First-principles data

* α-alumina, lanthanum atom occupying an aluminum lattice site (La_Al), charge +2, spin 1, about C1 symmetry, nucleus: Al with 6 O at 1.84 to 1.98 Å, 1.88 Å from the atom with the most spin: hybrid DFT (HSE06) (remark: the sign means little, as η is near 1) e²qQ/h of ²⁷Al 1.37 MHz, nuclear quadrupole coupling asymmetry η 0.90
* AlN (aluminum nitride), phosphorus atom occupying an aluminum lattice site (P_Al), charge -3, spin 1/2, about C1 symmetry, nucleus: Al with 4 N at 1.86 to 1.92 Å and 1 P at 2.55 Å, 2.55 Å from the atom with the most spin: hybrid DFT (HSE06) (remark: this charge is never the stable one) e²qQ/h of ²⁷Al -4.10 MHz, nuclear quadrupole coupling asymmetry η 0.68, atomic spin population (Voronoi partitioning) 0.018 electrons, Ns↑ − Ns↓ in the atom's PAW sphere -0.001 electrons, p-projected spin magnetization within the atom's PAW sphere 0.001 electrons, d-orbital spin population in the atom's PAW sphere 0.005 electrons